First-principles data

potassium pentavanadate (space group P31m, no. 157)
functional: DFT (r2SCAN)
electron density of states mass: 5.8 m_e
effective density of conduction states at 300 K: 3.5e+20 per cm³
distance to the next conduction band: 0.00 eV
hole mass: 4.3 m_e
hole density of states mass: 11 m_e
effective density of valence states at 300 K: 9.2e+20 per cm³

Ag2Ta2(P2O7)3 (space group P6_3/m, no. 176)
functional: r2SCAN+SOC
valence spin splitting: 0.00 meV
valence spin splitting coefficient α: 0.00 eV Å
conduction spin splitting: 0.00 meV
conduction spin splitting coefficient α: 0.00 eV Å

(H3O)Ag(HSO4)2 (space group P2_1/c, no. 14)
functional: r2SCAN+rVV10
mean Bader basin volume (Ag): 18.5 Å³
mean Bader basin volume (H): 1.3 Å³
mean Bader basin volume (S): 3.7 Å³
mean Bader basin volume (O): 15.6 Å³

SrCa3Al8 (space group R3m, no. 160)
functional: DFT (r2SCAN)
energy of formation: -0.3 eV/atom

Pt2AuAl (space group P4/mmm)
functional: DFT (r2SCAN)
states at the Fermi level per eV per atom of its element (Pt 5d): 0.18
states at the Fermi level per eV per atom of its element (Au 5d): 0.11
states at the Fermi level per eV per atom of its element (Al 3p): 0.20

zinc tetrafluoroborate (space group C2/c, no. 15)
functional: r2SCAN+rVV10
bulk over shear modulus: 1.86
longitudinal sound speed: 2.63 km/s
transverse sound speed: 1.47 km/s
mean sound speed: 1.64 km/s
Debye temperature: 217 K
minimum lattice thermal conductivity: 0.61 W/(m K)

La5Cu2Zn (space group I4/mcm, no. 140)
functional: DFT (r2SCAN)
mean Bader charge (La): 0.85 e
mean Bader charge (Cu): -1.38 e
mean Bader charge (Zn): -1.49 e

LiIn2GaF6 (space group Fm-3m)
functional: DFT (r2SCAN)
energy above hull: 64 meV/atom
cohesive energy: 3.94 eV/atom
density: 5.09 g/cm³

PtSnTe4 (space group P2/m, no. 10)
functional: r2SCAN+rVV10
reflectance (450 nm): 55 %
reflectance (550 nm): 61 %
reflectance (633 nm): 60 %
reflectance (650 nm): 60 %

SrCuAg (space group P-6m2, no. 187)
functional: DFT (r2SCAN)
mean Bader basin volume (Sr): 20.2 Å³
mean Bader basin volume (Cu): 23.7 Å³
mean Bader basin volume (Ag): 29.2 Å³

C7H16B9N (space group Cc, no. 9)
functional: hybrid DFT (HSE06)
calculated least direct gap: 3.45 eV
calculated band gap with spin-orbit coupling: 3.45 eV

Nb2RhAu2 (space group Immm, no. 71)
functional: DFT (r2SCAN)
interband ε2 (3 eV): 18
interband ε2 (5 eV): 12

CaRu2GeP (space group I4mm, no. 107)
functional: DFT (r2SCAN)
resistivity times mean free path along worst axis: 17.1 ×10⁻¹⁶ Ω m²

Sn4SbTe3 (space group I4/mmm, no. 139)
functional: r2SCAN+rVV10
interband ε2 (0.5 eV): 57
interband ε2 (0.75 eV): 31
interband ε2 (1 eV): 34
interband ε2 (1.25 eV): 66
interband ε2 (1.5 eV): 68
interband ε2 (2 eV): 36

KTmTe2 (space group R-3m, no. 166)
functional: r2SCAN+rVV10 shifted to the HSE06 gap
refractive index at 589 nm (across c): 2.81
refractive index at 589 nm (along c): 2.54

Sr2PbPuO6 (space group P2_1/c, no. 14)
functional: r2SCAN shifted to the HSE06 gap
refractive index at long wavelengths: 2.34
electronic permittivity: 5.47
refractive index at 589 nm: 2.64
birefringence at long wavelengths: 0.040
birefringence at 589 nm: 0.200
onset of direct absorption at 1 per μm: 2.14 eV

Na2PaUS6 (space group P21/c)
functional: DFT (r2SCAN)
mean electron mass: 6.70 m_e

Sc2Ni3Si4 (space group Cmce)
functional: DFT (r2SCAN)
permittivity at 633 nm (ε1): 1.3
permittivity at 633 nm (ε2): 19

Rb2In2(Te4O10)(TeO3)2 (space group P-1, no. 2)
functional: DFT (r2SCAN)
gap slope with pressure: -14.8 meV/GPa
calculated gap slope with log volume: 0.44 eV
calculated least direct gap slope with log volume: 0.61 eV
hydrostatic bulk modulus: 29.8 GPa

Ba2ScPuO6 (space group Fm-3m, no. 225)
functional: r2SCAN+U
sizes of spin moments (with spin-orbit coupling, Pu): 2.56 μB

Hf3Mn2Au (space group P4/mmm, no. 123)
functional: DFT (r2SCAN)
energy of formation: -0.2 eV/atom

Sc2RhSn6 (space group Cmmm, no. 65)
functional: DFT (r2SCAN)
unscreened plasma energy of free electrons: 4.58 eV
least unscreened plasma energy over polarisations: 3.58 eV
lowest plasmon: 14.35 eV
plasmonic quality −ε1/ε2 at 633 nm: 0.09
sunlight absorbed by an opaque piece: 38 %
daylight through a 10 nm film: 21 %

Ba2Rh3InSn4 (space group P-4m2, no. 115), 119Sn Mössbauer spectroscopy
functional: DFT (r2SCAN)
mean isomer shift against CaSnO3 or SnO2: 1.88 mm/s

Ba4SrTe5 (space group I4/mmm, no. 139)
functional: hybrid DFT (HSE06)
calculated band gap: 2.3 eV

Zr3As2P (space group P-3m1, no. 164)
functional: DFT (r2SCAN)
interband ε2 (0.5 eV): 70
interband ε2 (0.75 eV): 30
interband ε2 (1 eV): 17
interband ε2 (1.25 eV): 12
interband ε2 (1.5 eV): 9.2
interband ε2 (2 eV): 9.9

VNi2Pt (space group I4/mmm, no. 139)
functional: DFT (r2SCAN)
sizes of spin moments (with spin-orbit coupling, V): 0.74 μB

Ca2MgBi2 (space group P2_1/c, no. 14)
functional: r2SCAN+rVV10
calculated least direct gap: 0.90 eV
calculated band gap with spin-orbit coupling: 0.43 eV

SrAgAs (space group P2_1/m, no. 11)
functional: DFT (r2SCAN)
electrons per atom (filled shells, Ag 4d): 9.9
band centre from the Fermi level (filled shells, Ag 4d): -4.86 eV
electrons per atom (filled shells, As 4s): 1.8
band centre from the Fermi level (filled shells, As 4s): -10.73 eV
electrons per atom (filled shells, As 4p): 4.6
band centre from the Fermi level (filled shells, As 4p): -2.41 eV

CoRu2Al3 (space group P4/mmm, no. 123)
functional: DFT (r2SCAN)
remark: metallic, and in good metals electrons carry most of the heat
bulk over shear modulus: 1.70
longitudinal sound speed: 6.90 km/s
transverse sound speed: 3.96 km/s
mean sound speed: 4.40 km/s
Debye temperature: 561 K
minimum lattice thermal conductivity: 1.5 W/(m K)

Rb2CdNp3O12 (space group P-1, no. 2)
functional: r2SCAN+U
volume: 19 Å³/atom

BaZnCm2O5 (space group I4/mcm)
functional: DFT (r2SCAN)
hole mass (in the ab plane): 1.2 m_e
hole mass (along c): 37 m_e

EuAu2(SO4)4 (space group C2/m, no. 12)
functional: hybrid DFT (HSE06)
calculated band gap: 0.1 eV